First-principles data

Interstitial B paired with interstitial N in Cu (space group Fm-3m, No. 225) (108-site supercell, pair separation 3.85 Å, 1 common host neighbor, B coordinated by 6 Cu and N by 6 Cu) was studied in RPBE on rescaled r2SCAN geometries (remark: not checked against measurements; the lone B has another site of nearly the same energy), where its binding energy of the complex (positive if association is favoured) equals 0.143 eV.